Computed values

formula; space group; functional; formation energy per atom [eV atom⁻¹]
CdVO3Cl; Pnma; r2SCAN+rVV10; -2.00
Fe; Fmmm; r2SCAN; 0.10